Calculated properties

Q: What does TASK on r2SCAN+rVV10 geometries give for a shorted capacitor of tetragonal (P42/nmc) Hf0.5Zr0.5O2 (100) between Ir(110) electrodes (8 cation planes thick, ordered alloy, clamped to the polar phase's lattice, pseudocubic indices, fourfold axis in the plane along the polar phase's long axis, fcc Ir strained to fit the film, abrupt single-domain model) (remark: not checked against measurements)?
A: The OOP electric field magnitude in the film is 0.1 MV/cm.

Task: estimate the r2SCAN+rVV10 result for a C atom (bonded to H, O and 2 C) of intact adsorbed iPrOH on bare monoclinic HfO2(001) (coverage 0.95 per nm²) (remark: the surface is metastable, as it has a lower form; at best metastable, as a reacted form is lower; a bond of the surface opens).
Answer: d(C–H) 1.09 Å, d(C–O) 1.48 Å, d(C–C) 1.51 Å and Δz above the uppermost heavy atom of the adsorbate-free surface 2.0 Å

Task: estimate the optB88-vdW on rev-vdW-DF2 geometries result for an ordered monolayer of the sulfonic acid C4H10O3S (R-SO3H → RSO3* + H*, R = butyl, H* on a surface anion) on adsorbate-free monoclinic ZrO2(-111) surface (remark: not checked against measurements; a small difference, which magnifies errors).
Answer: reaction energy ΔEr per molecule inserted into the monolayer (from 2.25 to 4.51 molecules/nm², negative if downhill) -2.0 eV

Q: What does optB88-vdW//rev-vdW-DF2 give for SiBr2CH3/ZrSi2(021) (c < a < b setting, Si-terminated) (remark: the same calculation in rev-vdW-DF2 missed its lab check)?
A: The formation energy with CH4(g), SiH4(g), HBr(g) and H2(g) as reference species is -2.76 eV.

Task: estimate the r2SCAN+rVV10 result for the reaction Ga(C2H5)3(g) → Ga(C2H5)2* + C2H5* (dissociative adsorption; Ga(C2H5)2 goes to the As atom and C2H5 to the In atom) at two bonded surface atoms (bare In and bare As) on clean InAs(110) (1.57 nm² cell) (remark: this method missed its lab check on barriers; a higher saddle may lie on the way; a lower path may exist).
Answer: activation energy with respect to the adsorbed reactant 0.49 eV, transition-state energy relative to the separated reactants -0.87 eV, barrier for the reverse reaction 0.51 eV and ΔE‡_overall, largest rise from any state to a subsequent one 0.49 eV

Q: What does r2SCAN on HSE06 geometries give for a complex of Al-site Zr and Al-site Ti in w-aluminum nitride (charge -1, spin 1/2, about Cs symmetry, nucleus: N with 3 Al at 1.87 to 1.89 Å, 1 Ti at 2.09 Å and 1 Zr at 2.59 Å, 2.59 Å from the atom with the most spin) (remark: the ground state is unsure; the sign means little, as η is near 1)?
A: The ¹⁴N NQCC is 0.76 MHz.

Task: estimate the optB88-vdW on rev-vdW-DF2 geometries result for an ordered monolayer of the sulfonic acid C6H6O3S (R-SO3H → RSO3* + ½ H2, R = phenyl) on unmodified nickel (111) (3.21 molecules per square nanometre, with 1 in the computational cell) (remark: not checked against measurements; uncertain by about 0.2 μB).
Answer: adsorption-induced change in the spin magnetic moment of the ferromagnetic slab 0.2 μB per molecule

Q: What does PBEsol on r2SCAN+rVV10 geometries give for perovskite BaTiO3 with 1 Sr for Ba and 1 Zr for Ti in 8 formula units (one quasi-random cell, stress-free, space group R3m, pseudocubic axes a ≤ b ≤ c) (remark: not checked against measurements)?
A: The mean Born dynamical charge of titanium in the a direction is 6.06 e, the average Ti Born charge Z* parallel to b is 6.06 e, the mean Z*cc(Ti) is 6.06 e, the mean Born dynamical charge of zirconium in the a direction is 6.70 e, the average Zr Born charge Z* parallel to b is 6.70 e and the mean Z*cc(Zr) is 6.70 e.